DFT results

RhAl₆Ge₂ (P31m), neutral germanium vacancy, 54-atom cell, from the pure elements by OFR2 (remark: doubtful: it includes the strain energy of another functional's geometry) -> ΔEf 1.11 eV
Cd5ZnTe6 (P31m), (10-10) surface, 13.6 Å film by DFT-PBEsol -> surface energy γ 0.24 J m-2
HfZr3Cl8 (Cm) by MACE-MPA-0+D3(BJ) (machine-learned potential) -> average volume per atom 22.9 A^3/atom
Sc₂Au₄ZnGa (101̄0) surface (R3̄m), 4.0 Å film by DFT-HSE06 -> work function 3.86 eV